First-principles data

Al4CoIr5, (110)-oriented film, about 8 Å thick, with Ni for the outermost Co
functional: HSE06
remark: doubtful: the cells may be in different spin or electronic states, so their differences needn't come from the stated change
spin polarization P close to the Fermi level: 30.67 %

GaAl5FeY2 [I4mm, #107]
functional: PBEsol
remark: doubtful
spin polarization P close to the Fermi level: -21.28 %
largest local magnetic moment (spin contribution): 0.727 μB
orbital part of the moment on the most strongly magnetic element: 0.034 μB

AlCo2Ti, (100)-oriented film, about 9 Å thick (on the ordered crystal's own axes), with Ga for the outermost Al
functional: MS0
remark: doubtful
spin polarization P close to the Fermi level: -15.29 %
largest local magnetic moment (spin contribution): 1.349 μB

Mn4ZrCaSi4 [P4/mmm, #123]
functional: HSE06
remark: doubtful: the average over energy may be far from the value at the Fermi level itself, and can even change the other way
spin polarization P close to the Fermi level: -26.11 %

PdCeSb [P63/mmc, #194]
functional: PBEsol
remark: doubtful: the average over energy may be far from the value at the Fermi level itself, and can even change the other way
spin polarization P close to the Fermi level: 72.54 %

Heusler Co2MnSi
functional: HISS
remark: doubtful: the average over energy may be far from the value at the Fermi level itself, and can even change the other way
spin polarization P close to the Fermi level: -5.32 %

FeMnBr4 [R-3m, #166], neutral Br vacancy (VBr) (next to 3 Fe), 24-atom cell
functional: r²SCAN+rVV10
spin polarization P close to the Fermi level: -100 %
total magnetization of the cell: 35 μB
largest local magnetic moment (spin contribution): 4.593 μB

ScHfRuCo [F-43m], Rh substituting for Co, 1 in 8
functional: HSE06
spin polarization P close to the Fermi level: 7.91 %
largest local magnetic moment (spin contribution): 1.628 μB

NpTe [Fm-3m], (110) surface, 10.8 Å film
functional: LDA
spin polarization P close to the Fermi level: 91.13 %
largest local magnetic moment (spin contribution): 3.989 μB

NdTe3 [Cmcm, #63], free-standing 2D crystal, 1 layer
functional: r²SCAN+D3(BJ)
spin polarization P close to the Fermi level: 29.67 %
largest local magnetic moment (spin contribution): 2.787 μB

NiPdCo2 [P3m1, #156], Cu atom occupying a Pd lattice site (CuPd) (next to 3 Co and 9 Pd), 12.5% Cu
functional: PBEsol
spin polarization P close to the Fermi level: -59.34 %
total magnetization of the cell: 33.97 μB
largest local magnetic moment (spin contribution): 1.792 μB

MnCaSb2 [P4/nmm, #129]
functional: r²SCAN+rVV10
remark: not the ground state
spin polarization P close to the Fermi level: -21.02 %
largest local magnetic moment (spin contribution): 4.349 μB

VHf5C2N4 [P3m1, #156], neutral N antisite on the C site (N_{C}) (next to 3 Hf and 3 V), 48-atom cell
functional: PBEsol
spin polarization P close to the Fermi level: 1.61 %
largest local magnetic moment (spin contribution): 0.301 μB

Co2NbTe3 [P21/m, #11], free-standing 2D crystal, 2 layers
functional: HSE06
remark: doubtful: differences from other cells or methods may come from unequal k-meshes, smearings or other settings
spin polarization P close to the Fermi level: 58.29 %

CuPt7 [Fm-3m, #225], Co atom occupying a Cu lattice site (CoCu), 1 in 4
functional: PBEsol
spin polarization P close to the Fermi level: -10.38 %

SnNbS2Se2 [P-3m1, #164], vanadium atom occupying a Sn lattice site, 1 in 4
functional: r²SCAN+rVV10
remark: doubtful
spin polarization P close to the Fermi level: 35.89 %
total magnetization of the cell: 3.667 μB

Co6PdPt5 [Immm, #71]
functional: r²SCAN
spin polarization P close to the Fermi level: -63.16 %
largest local magnetic moment (spin contribution): 2.184 μB

Mn4YSi2 [Cmmm, #65], neutral Si antisite on the Mn site (SiMn) (6-fold site), 28-atom cell
functional: r²SCAN
remark: doubtful
spin polarization P close to the Fermi level: -13.23 %
largest local magnetic moment (spin contribution): 2.835 μB

BiCu2La3O8 [P4mm, #99], Cr atom occupying a Cu lattice site (CrCu) (site 1 of 2), 1 in 4
functional: PBEsol
spin polarization P close to the Fermi level: 63.76 %
total magnetization of the cell: 2.43 μB
largest local magnetic moment (spin contribution): 2.116 μB

Co2NiCu [I-4m2], (100) surface, 5.3 Å film
functional: HSE12s
remark: doubtful
spin polarization P close to the Fermi level: 3.71 %

NiCoCa2N2 [Pmmm, #47], neutral He interstitial (He_{i}), 24-atom cell
functional: EV93
spin polarization P close to the Fermi level: -5.53 %
total magnetization of the cell: 1.557 μB
largest local magnetic moment (spin contribution): 0.557 μB

ZnAu2Mn, (110)-oriented film, about 9 Å thick, with Ag for the outermost Au
functional: HSE06
remark: doubtful
spin polarization P close to the Fermi level: -5.51 %

LaY2Fe4Ni5 [C2]
functional: PBEsol
spin polarization P close to the Fermi level: -46.29 %
largest local magnetic moment (spin contribution): 2.195 μB
mixing enthalpy with respect to R-3m LaY2Ni9 and R-3m LaY2Fe9: 31.59 meV/atom

hexagonal close-packed Ni, (11-20) facet, 3.7 Å film
functional: PBEsol
spin polarization P close to the Fermi level: -78.62 %
largest local magnetic moment (spin contribution): 0.834 μB

Ag4CoSc5 [P4/mmm, #123], (110) facet, 4.6 Å film
functional: r²SCAN+rVV10
remark: doubtful
spin polarization P close to the Fermi level: -10.43 %

MnPdP [P4/nmm], (100) surface, 3.6 Å film
functional: HSE12s
spin polarization P close to the Fermi level: 92.78 %
largest local magnetic moment (spin contribution): 4.333 μB

AlPt2Mn [P4/mmm, #123], (110) facet, 8.0 Å film
functional: HSE06
remark: not the ground state
spin polarization P close to the Fermi level: 0.79 %
largest local magnetic moment (spin contribution): 4.540 μB

Co3Ti2Sc [P4/mmm, #123], (101) facet, 11.3 Å film
functional: vdW-DF2
remark: doubtful: the cells may be in different spin or electronic states, so their differences needn't come from the stated change
spin polarization P close to the Fermi level: -3.11 %

spinel VMg2O4, Cl atom occupying an O lattice site (Cl_{O}), 12.5% Cl
functional: r²SCAN
spin polarization P close to the Fermi level: 100 %
total magnetization of the cell: 3 μB

Pt2GdGe2 [P4/nmm, #129], (100) facet, 6.4 Å film
functional: r²SCAN
remark: doubtful
spin polarization P close to the Fermi level: -0.14 %

Ni7MnMg4 [Cmm2, #35], close pair
functional: r²SCAN
remark: doubtful
spin polarization P close to the Fermi level: -9.64 %
total magnetization of the cell: 9.586 μB

Al4Cu5Ni [P3m1, #156], Sn atom occupying an Al lattice site (SnAl) (site 1 of 4), 25% Sn
functional: HSE06
spin polarization P close to the Fermi level: -10.81 %